Calculated properties

compound & space group & system & theory & remark & result \\
\hline
wolframite-type scandium orthoniobate & - & Ga substitutional on Nb, 1 in 4 & PBEsol+SOC & - & net spin moment of the cell 2 μB; largest spin moment on one atom 0.538 μB; largest orbital moment on one atom, in size 0.004 μB \\
β-Al$_9$Mn$_3$Si & - & Cr substitutional on Mn, 1 in 6 & r2SCAN+rVV10 & doubtful: the moment doesn't fit the electron count, so bands are partly filled on this k-mesh & net spin moment of the cell 9.589 μB; largest spin moment on one atom 2.013 μB \\
FeLa$_2$LiO$_6$ & R$\bar{3}$ & Ti substitutional on La, 1 in 8 & r2SCAN & not the ground state & net spin moment of the cell 11 μB; largest spin moment on one atom 2.377 μB \\
Hf$_2$NbO$_8$Sc & C2 & N substitutional on O (4-fold site), 1 in 16 & r2SCAN & - & net spin moment of the cell 1 μB; largest spin moment on one atom 0.541 μB \\
BrClSn & Pnma & neutral Cl self-interstitial, 24-atom cell & rVV10 & doubtful & net spin moment of the cell 0.333 μB; largest spin moment on one atom 0.072 μB \\
ordered In$_{0.25}$Ga$_{0.5}$Al$_{0.25}$As & Pmm2 & neutral As monovacancy (next to 2 Al and 2 In), 32-atom cell & LDA & doubtful: the moment doesn't fit the electron count, so bands are partly filled on this k-mesh & net spin moment of the cell 0.653 μB; largest spin moment on one atom 0.130 μB \\
As$_2$Cl$_2$Hg$_3$ & P$\bar{1}$ & neutral Cl monovacancy, 35-atom cell & r2SCAN+D3(BJ) & doubtful & net spin moment of the cell 1 μB; largest spin moment on one atom 0.409 μB \\
CrKLiO$_4$ & I$\bar{4}$ & Ta substitutional on Cr, 1 in 4 & HISS & - & net spin moment of the cell 1 μB \\
S$_{10}$Sn$_4$Zr & - & Cl substitutional on S (site 2 of 5) in a sheet, 1 in 20 & PBEsol & doubtful: the cell isn't fully relaxed & net spin moment of the cell 0.332 μB; largest spin moment on one atom 0.034 μB \\
LaN$_4$NbSr$_2$ & Pmn2$_1$ & neutral La self-interstitial, 32-atom cell & MS2 & - & net spin moment of the cell 1 μB; largest spin moment on one atom 0.109 μB \\
GaIn$_5$Se$_5$Te & P3m1 & Cd substitutional on Ga, 1 in 4 & PBEsol+D3(BJ) & doubtful: the moment doesn't fit the electron count, so bands are partly filled on this k-mesh & net spin moment of the cell 0.684 μB; largest spin moment on one atom 0.044 μB \\
Ca$_3$MnNiO$_6$ & R$\bar{3}$c & neutral Ni monovacancy, 44-atom cell & r2SCAN & not the ground state; doubtful: the moment doesn't fit the electron count, so bands are partly filled on this k-mesh & net spin moment of the cell 19.44 μB; largest spin moment on one atom 2.563 μB \\
Sr2H3B5O11 & C2 & neutral B vacancy (site 1 of 3), 42-atom cell & PBEsol & - & net spin moment of the cell 3 μB; largest spin moment on one atom 0.501 μB \\
tetragonal barium tungsten oxide & - & Ti substitutional on W, 1 in 8 & PBEsol & - & net spin moment of the cell 2 μB; largest spin moment on one atom 0.402 μB \\
8H-carborundum & - & Cd substitutional on Si (site 3 of 4), 3.12% Cd & r2SCAN & doubtful: the moment doesn't fit the electron count, so bands are partly filled on this k-mesh & net spin moment of the cell 0.875 μB; largest spin moment on one atom 0.131 μB \\
Al$_2$CdO$_6$Sn & R3 & Na substitutional on Cd, 1 in 7 & HSE06 & doubtful & net spin moment of the cell 1 μB \\
1T-hafnium disulphide & P$\bar{3}$m1 & Au substitutional on Hf, 1 in 9 & LDA+SOC & - & net spin moment of the cell 0.989 μB; largest spin moment on one atom 0.197 μB; largest orbital moment on one atom, in size 0.075 μB \\
NaTaO3 & Cmcm & neutral Ta-on-Na antisite (4-fold site), 40-atom cell & SCAN+rVV10 & doubtful: the moment doesn't fit the electron count, so bands are partly filled on this k-mesh & net spin moment of the cell 1.778 μB; largest spin moment on one atom 1.289 μB \\
aluminium sulphide & I4$_1$md & neutral Al monovacancy, 40-atom cell & LDA & - & net spin moment of the cell 1 μB; largest spin moment on one atom 0.237 μB \\
tetragonal strontium hafnium oxide & - & Bi substitutional on Hf, 1 in 8 & r2SCAN+rVV10 & doubtful: the moment doesn't fit the electron count, so bands are partly filled on this k-mesh & net spin moment of the cell 0.778 μB; largest spin moment on one atom 0.143 μB \\
HfO$_8$SnZn$_4$ & P2/m & N substitutional on O (next to 2 Sn and 2 Zn), 1 in 16 & r2SCAN & - & net spin moment of the cell 1 μB; largest spin moment on one atom 0.561 μB \\
wurtzite InP & P63mc & Ta substituting for In, 1 in 18 & r2SCAN+rVV10 & - & net spin moment of the cell 2 μB; largest spin moment on one atom 0.945 μB \\
CoPt9Sn2 & P4/mmm & neutral Co-on-Sn antisite, 24-atom cell & BEEF-vdW & not the ground state; doubtful & net spin moment of the cell 10.3 μB \\
CoCuNiO$_4$ & Imma & Cl substitutional on O (next to 1 Co, 1 Cu and 2 Ni), 1 in 16 & LDA & - & net spin moment of the cell 0.955 μB; largest spin moment on one atom 0.402 μB \\
K3H2GeNO3 & P-1 & Bi substituting for Ge, 1 in 4 & r2SCAN & - & net spin moment of the cell 1 μB; largest spin moment on one atom 0.242 μB \\
α-GeSe & Pnma & Re substituting for Ge, 1 in 16 & HSE06 & - & net spin moment of the cell 1 μB; largest spin moment on one atom 1.033 μB \\
Cl$_3$TlZn & Cc & neutral Cl monovacancy (site 1 of 3), 30-atom cell & r2SCAN & - & net spin moment of the cell 1 μB; largest spin moment on one atom 0.183 μB \\
ZnTe & Pmmn & In substituting for Zn (site 1 of 2), 1 in 12 & r2SCAN & doubtful & net spin moment of the cell 0.222 μB; largest spin moment on one atom 0.033 μB \\
As$_2$HfMnO$_8$ & I$\bar{4}$m2 & neutral antisite Mn on the As sublattice (site 2 of 2), 36-atom cell & r2SCAN+rVV10 & not the ground state & net spin moment of the cell 17 μB; largest spin moment on one atom 4.420 μB \\
D019 Co$_3$Mo & - & Ta substitutional on Co, 1 in 18 & PBEsol & doubtful & net spin moment of the cell 0.003 μB \\
Ta2WMoO11 & R3m & Zr substituting for Ta (site 2 of 2), 1 in 4 & LDA & - & net spin moment of the cell 0.999 μB; largest spin moment on one atom 0.215 μB \\
Ag$_2$BaF$_8$ & I422 & Zn substitutional on Ag, 1 in 6 & LDA+U & - & net spin moment of the cell 1 μB; largest spin moment on one atom 0.234 μB \\